First-principles data

When gas-phase negative ion formation via e⁻ + MoCl$_2$(NH$_2$) → MoCl(NH$_2$)⁻ + Cl is calculated with CCSD(T)//ωB97X-D3(BJ) (remark: not checked against measurements; a ground state's spin is unsure), the 0 K thermochemical limit for the reaction is 2.96 eV. When a 3-layer stack of InSe in AbbA BaaB AbbA stacking (atomic planes listed from the bottom, A/B/C for anions and a/b/c for cations) is calculated with HSE06 on r2SCAN+rVV10 geometries (remark: not checked against measurements), the proportion of the conduction-band-edge state localised in layer 2 from the bottom is 41 % and the proportion of the conduction-band-edge state localised in layer 3 from the bottom is 30 %. When a tantalum interstitial in gallium nitride (GaN) (ground-state structure at each charge state q) is calculated with hybrid DFT (HSE06) (remark: the same atoms are lower as another defect; not checked against measurements), the formation energy relative to the unstrained crystal at -1.5% hydrostatic volume strain, charge +2, Fermi energy at the valence band edge is 426 meV, the formation energy relative to the unstrained crystal at +1.5% hydrostatic volume strain, charge +2, Fermi energy at the valence band edge is -419 meV, the change in defect formation energy at +2% biaxial strain in the (001) plane for charge state +2, with the Fermi level at the VBM is -632 meV, the E$_{form}$(ε = -1%) − E$_{form}$(ε = 0), uniaxial σ ∥ [100], q = +2, E$_F$ = E$_V$, lowest-energy orientation is 212 meV and the E$_{form}$(ε = +1%) − E$_{form}$(ε = 0), uniaxial σ ∥ [100], q = +2, E$_F$ = E$_V$, lowest-energy orientation is -94 meV. When Cl$_2$ adsorbate on 4H-SiC(0001) with a complete Si–OH termination layer (molecular adsorption, coverage 1.02 nm⁻²) is calculated with r2SCAN+rVV10 (remark: an idealized termination), the minimum nonbonded Cl(ads)···O(surf) distance is 2.64 angstrom and the largest change in Cl–Cl bond distance upon adsorption is 0.018 angstrom. When a vacuum-separated HfO$_2$ (101) slab containing 5 cation planes and constructed from the tetragonal structure (space group P42/nmc) (indexed in a 3.6 × 3.6 × 5.2 Å basis, double-sided H$_2$O adsorption, 1 per side per 45 Å² cell) is calculated with r2SCAN+rVV10 (remark: not checked against measurements), the mean bond length of surface oxygen with 3 cation neighbours is 2.16 angstrom, the mean QTAIM charge of surface O with 3 nearest-neighbour cations is -1.34 e, the mean bond length of surface oxygen with 4 cation neighbours is 2.19 angstrom, the mean QTAIM charge of surface O with 4 nearest-neighbour cations is -1.33 e, the average bond length of surface OH bonded to 1 metal atom is 2.00 angstrom and the average Bader charge of surface OH bonded to 1 cation is -0.65 e. We ran hybrid DFT (HSE06) on a vacant oxygen site in zinc oxide (ZnO) (ground-state structure at each charge state q) (remark: not checked against measurements) and found that its transition level ε(+2/0) measured from the VBM is 1.75 eV, its pressure derivative of the (+2/0) level position above the valence-band maximum is -70 meV/GPa and its pressure coefficient of E$_C$ − ε(+2/0) is 86 meV/GPa. We ran LAK with a full core hole on r2SCAN geometries on an O atom (neighbours Zn at 1.90 Å (which has 3 O), Ga at 1.96 Å (5 O), In at 2.23 Å (5 O), In at 2.49 Å (5 O); 3.26 Å from the defect) at an O vacancy (charge +2; the missing O was bonded to 1 Ga and 2 Zn; nearest metals Zn at 2.1 Å, Zn at 3.1 Å, Zn at 3.3 Å, Zn at 3.4 Å and In at 3.4 Å) in amorphous InGaZnO$_4$ with a low mass density of 5.24 g cm⁻³ (broadening = 1 eV, energy calibrated to expt. ZnO peak) (remark: such values missed their lab check; a learned potential made the glass; includes a lasting rearrangement of the glass) and found that its photon energy at which the O K-edge absorption cross section first reaches 0.25 Mb is 531.22 eV, its centre of gravity of the oxygen K-edge X-ray absorption spectrum over 528–548 eV is 538.46 eV, its energy of the 1st of 2 peaks in the oxygen K-edge X-ray absorption spectrum is 534.1 eV and its energy of the 2nd of 2 maxima in the oxygen K-edge X-ray absorption spectrum is 538.8 eV. We ran ωB97M-V/SMD//B3LYP-D4 with no outer waters on the aqueous half-reaction [MoOF(OH)2(H2O)2] + H⁺ + e⁻ ⇌ [MoF(OH)3(H2O)2] (remark: this method missed its lab check; the method's mean absolute error on like measurements is 0.49 V) and found that its standard-state reduction potential referenced to SHE is -0.25 V.